## Mg$_2$In$_2$O$_5$ (space group R3m, #160)
optB86b-vdW results
computed lowest direct band-gap energy E$_{dir}$: 1.733 eV

## CaGaH$_5$ (space group F$\bar{4}$3m, #216)
PBEsol+D3 results
computed lowest direct band-gap energy E$_{dir}$: 2.757 eV

## Cs2NaRhF6 (space group Fm-3m), +4.5% biaxial strain in the (001) plane
r2SCAN50 results
computed lowest direct band-gap energy E$_{dir}$: 8.816 eV

## PbIn4P4Se (space group R3m)
HSE06 hybrid DFT results
computed lowest direct band-gap energy E$_{dir}$: 1.161 eV